Relaxed structures from a DFT study of the gas-phase reaction Ru(dmbd)(CO)2 + Si(NH2)4 → RuH(NHSi(NH2)3)(dmbd)(CO)2; second reactant: a molecular model of an amino group, surface modeled: silicon nitride, dmbd: 2,3-dimethylbutadiene

They can include metastable forms and fragments. Learned potentials proposed many of the starting structures.

A free molecule (8 C, 18 H, 4 N, 2 O, 1 Ru and 1 Si atoms, singlet), relaxed in ωB97X-D3(BJ):
34
pbc="F F F"
Ru 1.473 0.173 0.771
C 1.642 -1.37 -1.39
H 1.685 -2.339 -0.892
H 2.584 -0.99 -1.792
C 0.468 -0.76 -1.696
C 0.443 0.472 -2.56
H 1.465 0.779 -2.824
H -0.118 0.275 -3.487
H -0.028 1.302 -2.01
C -0.832 -1.374 -1.305
C -1.994 -0.732 -1.515
H -2.948 -1.193 -1.241
H -2.03 0.26 -1.971
C -0.812 -2.749 -0.676
H -0.206 -2.763 0.244
H -0.372 -3.488 -1.364
H -1.83 -3.079 -0.424
C 2.288 -1.344 1.518
O 2.773 -2.254 2.027
C 3.082 0.879 0.16
O 4.062 1.358 -0.195
H 1.771 0.9 2.118
N 0.308 1.815 0.2
H 0.692 2.725 -0.003
Si -0.887 1.594 1.354
N -0.722 2.463 2.817
H -1.443 2.504 3.518
H 0.185 2.729 3.163
N -2.568 1.725 1
H -3.018 2.617 1.141
H -2.929 1.273 0.174
N -0.521 -0.164 1.576
H -0.556 -0.468 2.541
H -1.108 -0.778 1.024
